First-principles data

* hexagonal nickel(II) telluride, (10$\bar{1}$0) facet, 3.4 Å thick film: PET-OMat-S (machine-learned potential) surface energy 0.5 J/m2
* SnGe [P63/mmc], (10-10) surface, 13.3 Å film: PBE+D3 (remark: doubtful: it includes the strain energy of another functional's geometry) surface energy 0.5 J/m2
* HfSnO4 [P21/c], (001) surface, 10.7 Å film: r2SCAN surface energy 1.6 J/m2
* ε-SnAg$_3$ [#59], (100) facet, 12.2 Å thick film: PBE+D3 (remark: doubtful: it includes the strain energy of another functional's geometry) surface energy 1.0 J/m2
* cubic boron arsenide, (110) facet, 8.5 Å thick film: LDA surface energy 1.9 J/m2
* MnP-type palladium monogermanide, (001) facet, 9.3 Å thick film: r2SCAN (remark: doubtful: it includes the strain energy of another functional's geometry) surface energy 1.3 J/m2
* C49 zirconium disilicide, (001) facet, 9.1 Å thick film: LDA (remark: doubtful: it includes the strain energy of another functional's geometry) surface energy 1.8 J/m2
* TaNbN2 [P-3m1], (10-10) surface, 5.0 Å film: MACE-MPA-0 (machine-learned potential) surface energy 2.1 J/m2
* Ga$_2$Te$_3$ (digallium tritelluride) [#166], (11$\bar{2}$0) facet, 8.1 Å thick film: PET-OMAD-S (machine-learned potential) surface energy 0.2 J/m2
* ilmenite-type magnesium metatitanate, (0001) facet, 4.6 Å thick film: rigid-ion Morse (force field) (remark: doubtful) surface energy 1.0 J/m2
* TaNiAl2 [I-4m2], (100) surface, 9.4 Å film: WC (remark: doubtful: it includes the strain energy of another functional's geometry) surface energy 2.0 J/m2
* CaMoS2Cl [I-4m2], (100) surface, 7.6 Å film: LDA surface energy 0.4 J/m2
* baddeleyite-type hafnium dioxide, (001) facet, 10.5 Å thick film: PBE surface energy 1.4 J/m2
* rutile GeO2 [P42/mnm], (001) surface, 7.2 Å film: PBEsol+D3(BJ) (remark: doubtful: it includes the strain energy of another functional's geometry) surface energy 2.6 J/m2
* Al$_{12}$W [#204], (001) facet, 11.3 Å thick film: PBEsol surface energy 1.4 J/m2
* B2 MnNi, (110) facet, 10.1 Å thick film: revPBE (remark: doubtful: it includes the strain energy of another functional's geometry) surface energy 1.8 J/m2
* Cs$_2$FI [#127], (100) facet, 17.4 Å thick film: PBEsol surface energy 0.1 J/m2
* CoRuSi$_2$ [#4], (100) facet, 4.6 Å thick film: PET-OMat-S (machine-learned potential) surface energy 2.4 J/m2
* PbWS4 [I41/a], (001) surface, 11.6 Å film: r2SCAN (remark: doubtful: it includes the strain energy of another functional's geometry) surface energy 0.1 J/m2
* matlockite (PbFCl) [P4/nmm], (100) surface, 8.1 Å film: PBE surface energy 0.2 J/m2
* Au [Im-3m], (111) surface, 8.6 Å film: LDA (remark: doubtful: it includes the strain energy of another functional's geometry) surface energy 1.9 J/m2; vs lab value: Au (Fm-3m): mean surface energy = 1.4 J/m² (solid-vapor)
* PdRuSi$_4$ [#166], (11$\bar{2}$0) facet, 8.0 Å thick film: PBE (remark: doubtful: it includes the strain energy of another functional's geometry) surface energy 1.1 J/m2
* ilmenite nickel titanium oxide, (0001) facet, 18.4 Å thick film: MACE-MPA-0 (machine-learned potential) surface energy 1.9 J/m2
* NbSiC$_2$ [#186], (10$\bar{1}$0) facet, 5.5 Å thick film: SevenNet-l3i5 (machine-learned potential) surface energy 1.8 J/m2
* SiS2 [Pa-3], (001) surface, 8.5 Å film: PBEsol (remark: doubtful: the cells may differ in a second way, such as a distortion that only some of them made, so their differences needn't come from the stated change) surface energy -0.9 J/m2
* TiS (titanium(II) sulfide) [#187], (11$\bar{2}$0) facet, 9.8 Å thick film: PBE surface energy 1.7 J/m2
* Sn$_2$CuPt [#58], (010) facet, 14.1 Å thick film: PBEsol surface energy 1.1 J/m2
* brookite TiO2 [Pbca], (010) surface, 13.8 Å film: LDA (remark: doubtful: it includes the strain energy of another functional's geometry) surface energy 1.3 J/m2; vs lab value: TiO2 (brookite, Pbca): mean surface energy = 1 J/m² (calorimetry)
* ZrHf [#187], (11$\bar{2}$0) facet, 6.3 Å thick film: PBEsol surface energy 1.9 J/m2
* WC-type niobium mononitride, (11$\bar{2}$0) facet, 8.9 Å thick film: PBEsol surface energy 3.2 J/m2
* Heusler AlRu$_2$Nb, (110) facet, 4.3 Å thick film: SevenNet-l3i5 (machine-learned potential) surface energy 2.4 J/m2
* trigonal tellurium, (0001) facet, 10.0 Å thick film: PBE (remark: doubtful: it includes the strain energy of another functional's geometry) surface energy 0.4 J/m2